First-principles data

Task: estimate the r²SCAN result for Ti2Rh3Pt3 [Pmmm, No. 47] (remark: metallic, and in good metals electrons carry most of the heat).
Answer: Pugh ratio (K/G) 1.79, compressional wave velocity 5.65 km s⁻¹, transverse sound velocity 3.20 km s⁻¹, mean acoustic wave velocity 3.55 km s⁻¹, T_Debye 435 K and lower limit of lattice thermal conductivity 1.1 W/m-K